DFT results

Formula, System, Functional, Remark, Result
Br atom elimination from CHBr3 upon gas-phase electron capture to leave the CHBr2⁻ anion, -, PBE0-D3(BJ)//ωB97X-D3(BJ), not checked against measurements, thermochemical reaction threshold ΔE(0 K) 0.95 eV
Si (silicon), "Se-vacancy complex, charge -1, spin 1/2, about Cs symmetry, nucleus: Si with 4 Si at 2.36 to 2.38 Å, 6.22 Å from the atom with the most spin, mean of 2 alike", PBEsol on HSE06 geometries, "not a gapped ground state in this method; sensitive to the k-mesh; rough, as it's sensitive to the k-mesh; the isotropic part lacks core polarization", A_iso(²⁹Si) -9.51 MHz; anisotropic HF interaction constant b for ²⁹Si (defined by A∥ = a + 2b) -1.08 MHz